Calculated properties

We ran transition-state theory on HSE06-D3(BJ)//r2SCAN+rVV10 on the reaction O-H* + Ta(NtBu)(NMe2)3 → O-Ta(NtBu)(NMe2)2* + HNMe2 (Ta(NtBu)(NMe2)3 = (tert-butylimido)tris(dimethylamido)tantalum) on amorphous SiO2 with 4.1×10¹⁴ OH/cm² (10 Pa gas pressure, 1.45 nm² cell) (remark: r2SCAN+rVV10 missed its lab check on sticking probabilities; a lower path may exist; one patch of a glass that a learned potential made; the saddle may be that of another motion; the slab has a lower form) and found that its Arrhenius activation energy of the reaction from the adsorbed state (250 °C) is 0.21 eV, its log10 of the rate constant of the reaction from the adsorbed state in s⁻¹ (250 °C) is 10.1, its log10 of the reverse rate constant in s⁻¹ (250 °C) is 5.6 and its log10 of the reaction probability per collision (250 °C) is 0.0.
When the reaction O-H* + Mo(C6H6)2 → O-Mo(C6H6)(C6H6·H)* on β-Si3N4(0001) with 6.0 OH and 6.0 NH per nm² (1.50 nm² cell, gas at 10 Pa) is calculated with transition-state theory on ωB97M-V//r2SCAN+rVV10 (remark: r2SCAN+rVV10 missed its lab check on sticking probabilities; a lower path may exist; the slab has a lower form), the Arrhenius activation energy of the reaction from the adsorbed state (250 °C) is 1.70 eV, the log10 of the rate constant of the reaction from the adsorbed state in s⁻¹ (250 °C) is -3.8 and the log10 of the reverse rate constant in s⁻¹ (250 °C) is 2.3.
We ran transition-state theory on r2SCAN+rVV10 on the reaction Mo(cht)(CO)3 → C10H7MoO3* + H* (by C-H scission; Mo(cht)(CO)3 = tricarbonyl(cycloheptatriene)molybdenum) at a full inhibitor layer of trimethoxy(propyl)silane (bound by Si(nPr)(OMe)3 → SiC5H13O2* + CH2O* + ½ H2; 2.0 per nm²), less one molecule per cell, on bare W(110) slab (10 Pa gas pressure, 1.48 nm² cell) (remark: not checked against measurements; the reference layer relaxed to a lower form; with estimated vibrations) and found that its Arrhenius activation energy of the reaction from the adsorbed state (250 °C) is 1.29 eV, its log10 of the prefactor of the reaction from the adsorbed state in s⁻¹ (250 °C) is 13.1, its log10 of the rate constant of the reaction from the adsorbed state in s⁻¹ (250 °C) is 0.6, its log10 of the reverse rate constant in s⁻¹ (250 °C) is 4.9 and its log10 of the reaction probability per collision (250 °C) is 0.0.
When the reaction [C4H10O3P]H* + HfCl4 → [C4H10O3P]HfCl3* + HCl at a full inhibitor layer of butylphosphonic acid (bound by BuPO3H2 + OH* → PC4H10O3* + H2O; 4.5 per nm²) on hydroxylated monoclinic ZrO2(-111) with 4.5 bridging OH nm⁻² (10 Pa gas pressure, 1.33 nm² cell) is calculated with transition-state theory on ωB97M-V//r2SCAN+rVV10 (remark: not checked against measurements; an unconfirmed saddle; the reference layer relaxed to a lower form; with estimated vibrations), the Arrhenius activation energy of the reaction from the adsorbed state (250 °C) is 1.64 eV, the log10 of the rate constant of the reaction from the adsorbed state in s⁻¹ (250 °C) is -2.7 and the log10 of the reaction probability per collision (250 °C) is -4.8.
We ran transition-state theory on r2SCAN+rVV10 on the reaction Ru(EtCp)2 → C14H17Ru* + H* (by C-H scission; Ru(EtCp)2 = bis(ethylcyclopentadienyl)ruthenium) at a full inhibitor layer of butylphosphonic acid (bound by BuPO3H2 → PC4H10O3* + ½ H2; 5.4 per nm²), less one molecule per cell, on bare Cu(111) slab (10 Pa gas pressure, 1.48 nm² cell) (remark: not checked against measurements; an unconfirmed saddle; the inhibitors move aside, over an unknown barrier; the reference layer relaxed to a lower form; with estimated vibrations) and found that its Arrhenius activation energy of the reaction from the adsorbed state (250 °C) is 2.47 eV, its log10 of the prefactor of the reaction from the adsorbed state in s⁻¹ (250 °C) is 13.9, its log10 of the rate constant of the reaction from the adsorbed state in s⁻¹ (250 °C) is -9.9, its log10 of the reverse rate constant in s⁻¹ (250 °C) is 9.3 and its log10 of the reaction probability per collision (250 °C) is -24.1.
We ran transition-state theory on rev-vdW-DF2//r2SCAN+rVV10 on the reaction HfCp(NMe2)3 → C11H22HfN3* + H* (by C-H scission; HfCp(NMe2)3 = (cyclopentadienyl)tris(dimethylamido)hafnium) at a full inhibitor layer of 1,3-dimethylimidazol-2-ylidene (bound by IMe → C5H7N2* + ½ H2; 3.8 per nm²), less one molecule per cell, on bare Ru(0001) slab (10 Pa gas pressure, 1.57 nm² cell) (remark: not checked against measurements; with estimated vibrations) and found that its Arrhenius activation energy of the reaction from the adsorbed state (250 °C) is 1.35 eV, its log10 of the rate constant of the reaction from the adsorbed state in s⁻¹ (250 °C) is -4.7 and its log10 of the reaction probability per collision (250 °C) is -15.7.
When the reaction [C2H5O]* + MoOCl4 → Cl* + [C2H5O]MoOCl3 at a full inhibitor layer of ethanol (bound by EtOH + OH* → C2H5O* + H2O; 5.4 per nm²) on amorphous Al2O3 with 7.2 OH per nm² (1.11 nm² cell, gas at 10 Pa) is calculated with transition-state theory on HSE06-D3(BJ)//r2SCAN+rVV10 (remark: not checked against measurements; from a constrained structure, not a true saddle; one patch of a glass that a learned potential made; the slab has a lower form; with estimated vibrations), the Arrhenius activation energy of the reaction from the adsorbed state (400 °C) is 0.32 eV, the log10 of the rate constant of the reaction from the adsorbed state in s⁻¹ (400 °C) is 10.5, the log10 of the reverse rate constant in s⁻¹ (400 °C) is 7.3 and the log10 of the reaction probability per collision (400 °C) is -3.3.
We ran transition-state theory on optB88-vdW//r2SCAN+rVV10 on the reaction C4H12NOSi* + H2 → C4H13NOSi + H* at a full inhibitor layer of bis(dimethylamino)dimethylsilane (bound by SiMe2(NMe2)2 + H* → SiC4H12N* + C2H7N; 1.7 per nm²) on amorphous HfO2 with 6.7 OH per nm² (1.19 nm² cell, gas at 10 Pa) (remark: r2SCAN+rVV10 missed its lab check on layers' densities and losses; one patch of a glass that a learned potential made) and found that its Arrhenius activation energy of the reaction from the adsorbed state (250 °C) is 1.48 eV, its log10 of the rate constant of the reaction from the adsorbed state in s⁻¹ (250 °C) is -5.5, its log10 of the reverse rate constant in s⁻¹ (250 °C) is 8.7, its Arrhenius activation energy of desorption of the gaseous product (250 °C) is 1.62 eV, its log10 of the rate constant of desorption of the gaseous product in s⁻¹ (250 °C) is 3.7 and its log10 of the reaction probability per collision (250 °C) is -22.4.
We ran transition-state theory on rev-vdW-DF2//r2SCAN+rVV10 on the reaction O-H* + Ru(EtCp)2 → O-Ru(EtCp)* + EtCpH (Ru(EtCp)2 = bis(ethylcyclopentadienyl)ruthenium) on amorphous TiO2 with 4.1×10¹⁴ OH/cm² (10 Pa gas pressure, 1.46 nm² cell) (remark: this method missed its lab check on sticking probabilities; one patch of a glass that a learned potential made) and found that its Arrhenius activation energy of the reaction from the adsorbed state (250 °C) is 1.53 eV, its log10 of the rate constant of the reaction from the adsorbed state in s⁻¹ (250 °C) is -2.7, its log10 of the reverse rate constant in s⁻¹ (250 °C) is 7.1 and its log10 of the reaction probability per collision (250 °C) is -11.6.
When the reaction [O]* + MoO2Cl2 → Cl* + [O]MoO2Cl* at a full inhibitor layer of butanoic acid (bound by nPrCOOH → C4H7O* + O* + ½ H2; 3.9 per nm²) on bare Mo(110) slab (10 Pa gas pressure, 1.54 nm² cell) is calculated with transition-state theory on r2SCAN+rVV10 (remark: not checked against measurements; with estimated vibrations), the Arrhenius activation energy of the reaction from the adsorbed state (400 °C) is 0.73 eV, the log10 of the prefactor of the reaction from the adsorbed state in s⁻¹ (400 °C) is 13.2, the log10 of the rate constant of the reaction from the adsorbed state in s⁻¹ (400 °C) is 7.8, the log10 of the reverse rate constant in s⁻¹ (400 °C) is 3.8 and the log10 of the forward rate per site in s⁻¹, ignoring the reverse reaction (400 °C) is 3.5.
When the reaction Ru(tmm)(CO)3 → Ru(tmm)(CO)2* + CO* (Ru(tmm)(CO)3 = tricarbonyl(trimethylenemethane)ruthenium) at a full inhibitor layer of N,N-dimethylaniline (bound by PhNMe2 → C8H10N* + ½ H2; 2.2 per nm²) on bare TiN(100) slab (10 Pa gas pressure, 1.78 nm² cell) is calculated with transition-state theory on rev-vdW-DF2//r2SCAN+rVV10 (remark: not checked against measurements; its electronic state is in doubt; with estimated vibrations), the Arrhenius activation energy of the reaction from the adsorbed state (250 °C) is 2.08 eV, the log10 of the rate constant of the reaction from the adsorbed state in s⁻¹ (250 °C) is -8.8 and the log10 of the forward rate per site in s⁻¹, ignoring the reverse reaction (250 °C) is -18.5.
We ran transition-state theory on rev-vdW-DF2//r2SCAN+rVV10 on the reaction SiH4 → SiH3* + H* (opening one of the surface's Si-Si bonds) on Si(100)-(2×1):H with one H per dimer atom (10 Pa gas pressure, 1.18 nm² cell) (remark: this method missed its lab check on sticking probabilities) and found that its Arrhenius activation energy of the reaction from the adsorbed state (250 °C) is 2.21 eV, its log10 of the rate constant of the reaction from the adsorbed state in s⁻¹ (250 °C) is -9.1, its log10 of the reverse rate constant in s⁻¹ (250 °C) is -8.4 and its log10 of the reaction probability per collision (250 °C) is -22.1.
We ran transition-state theory on optB88-vdW//r2SCAN+rVV10 on the reaction O-H* + HfCl4 → O-HfCl3* + HCl at a full inhibitor layer of acetic acid (bound by AcOH + OH* → C2H3O2* + H2O; 4.1 per nm²), less one molecule per cell, on amorphous MoO3 surface bearing 4.1 OH groups per square nanometer, a model of the native oxide on Mo metal (10 Pa gas pressure, 1.46 nm² cell) (remark: not checked against measurements; a structure isn't fully relaxed; from a constrained structure, not a true saddle; one patch of a glass that a learned potential made; the reference layer relaxed to a lower form; the true top may be higher; with estimated vibrations) and found that its Arrhenius activation energy of the reaction from the adsorbed state (250 °C) is 0.29 eV, its log10 of the rate constant of the reaction from the adsorbed state in s⁻¹ (250 °C) is 10.3 and its log10 of the reaction probability per collision (250 °C) is 0.0.